Simulation summary

crystal  system  method  remark  result
Cu (111), bare  inhibitor layer of benzenethiol (bound by PhSH → C6H5S* + ½ H2), 1.48 nm² periodic slab model  r2SCAN+rVV10  this method missed its lab check on layers' densities and losses  stepwise reaction energy per added molecule for a coverage increase from 0 to 0.7 molecules/nm² -1.88 eV; stepwise reaction energy per added molecule for a coverage increase from 0.7 to 1.3 molecules/nm² -1.78 eV; stepwise reaction energy per added molecule for a coverage increase from 1.3 to 2 molecules/nm² -1.86 eV; stepwise reaction energy per added molecule for a coverage increase from 2 to 2.7 molecules/nm² -1.68 eV; stepwise reaction energy per added molecule for a coverage increase from 2.7 to 3.4 molecules/nm² -1.22 eV; stepwise reaction energy per added molecule for a coverage increase from 3.4 to 4 molecules/nm² -1.31 eV
HfO₂(1̄11) (monoclinic, clean surface)  ordered monolayer of the thiol C11H25NS (R-SH → RS* + H*, R = 11-aminoundecyl, H* on a surface anion)  r2SCAN+rVV10 on rev-vdW-DF2 geometries  not checked against measurements; a small difference, which magnifies errors; at one density or more, protons moved, so the layer isn't quite the equation's product  ΔE per added molecule (2.29 → 4.58 molecules/nm², ΔE < 0 favorable) -1.9 eV
W (110), bare  inhibitor layer of butanoic acid (bound by nPrCOOH → C4H7O* + O* + ½ H2), 1.48 nm² periodic slab model  r2SCAN+rVV10  this method missed its lab check on layers' densities and losses; the first product reacted further  stepwise reaction energy per added molecule for a coverage increase from 4 to 4.7 molecules/nm² -1.91 eV
OH-terminated α-quartz SiO₂(0001) with 9.7 geminal OH groups per nm²  ordered monolayer of the aminosilane C16H34F3NSi (O-H* + R-SiMe2(NMe2) → O-SiMe2R* + HNMe2, R = 12,12,12-trifluorododecyl)  BEEF-vdW on rev-vdW-DF2 geometries  not checked against measurements; a small difference, which magnifies errors  ΔE per added molecule (1.95 → 2.44 molecules/nm², ΔE < 0 favorable) -1.2 eV; ΔE per added molecule (2.44 → 3.25 molecules/nm², ΔE < 0 favorable) 1.2 eV
hydroxylated α-Al₂O₃(0001) (15.3 bridging OH/nm²)  ordered monolayer of the silanetriol C11H26O4Si (O-H* + R-Si(OH)3 → O-Si(OH)2R* + H2O, R = 11-hydroxyundecyl)  optB88-vdW on rev-vdW-DF2 geometries  not checked against measurements; the silanes aren't cross-linked; a small difference, which magnifies errors  ΔE per added molecule (3.41 → 5.11 molecules/nm², ΔE < 0 favorable) -0.6 eV
bare (110)-oriented molybdenum surface  ordered monolayer of the phosphonic acid C18H39O3P (R-PO(OH)2 → RPO3* + H2, R = octadecyl)  optB88-vdW on rev-vdW-DF2 geometries  not checked against measurements; a small difference, which magnifies errors  ΔE per added molecule (3.58 → 4.09 molecules/nm², ΔE < 0 favorable) -5.0 eV; ΔE per added molecule (4.09 → 4.77 molecules/nm², ΔE < 0 favorable) -5.1 eV